First-principles data

| Crystal | Space group | System | Theory | Highest phonon energy [meV] |
|---|---|---|---|---|
| ScPdGe | P6̄2m | - | r2SCAN | 32 |
| Y3Ir2AuIn3 | P-62m | - | r2SCAN | 23 |
| τ-Ti₃Ni₂₀B₆ | - | - | r2SCAN | 71 |
| VIr₃ | Pm3̄m | - | r2SCAN | 35 |
| MgPdSn | F4̄3m | - | r2SCAN | 29 |
| Mg₃Rh₄Si | I4/mmm | - | r2SCAN | 47 |
| ZrSe3 | P21/m | holes | PBEsol on HSE06 bands + SOC | 39 |
| Ca₃Pd | Pnma | - | r2SCAN | 26 |
| Ca₃Ni₆PdB₂ | R3̄m | - | r2SCAN | 78 |
| AgCd₂GaSe₄ | I4̄2m | n-type carriers | PBEsol on HSE06 bands | 32 |
| CaIr2Si2 | I4/mmm | - | PBEsol + SOC | 57 |
| PtTe₂ (platinum ditelluride) | P3̄m1 | - | PBEsol + SOC | 22 |
| ThCr2Si2-type SrCo₂Si₂ | - | - | r2SCAN | 50 |
| Ta₄NbRh | Cmmm | - | r2SCAN | 30 |
| L12 ScAl3 | Pm-3m | - | r2SCAN | 44 |
| beta-V2N | P-31m | - | r2SCAN | 83 |
| PrPd₂As₂ | I4/mmm | - | r2SCAN | 30 |
| SrSn | Cmcm | - | r2SCAN | 19 |
| SmCoC₂ | Amm2 | - | r2SCAN | 160 |
| TaRh2Zn | I4/mmm | - | PBEsol + SOC | 30 |
| ZrTa₃C₄ | Pm3̄m | - | r2SCAN | 92 |
| cubic Laves phase ZrMo₂ | - | - | r2SCAN | 40 |
| monoclinic Pt₃Si | - | - | PBEsol + SOC | 51 |
| ZrSb | P213 | - | r2SCAN | 26 |
| Zn₁₅Ga | P6̄m2 | - | r2SCAN | 28 |
| TaW | Imma | - | PBEsol + SOC | 25 |
| Ge₂SeS | P2₁/m | n-type carriers | PBEsol on HSE06 bands + SOC | 38 |
| VB₃ | C2/m | - | r2SCAN | 110 |
| Ti₂Ir₃In₂ | R3̄m | - | r2SCAN | 40 |
| BaPtGe₃ | I4mm | - | PBEsol + SOC | 29 |
| SrNiIn4 | Cmcm | - | r2SCAN | 26 |
| B2 YTl | - | - | r2SCAN | 20 |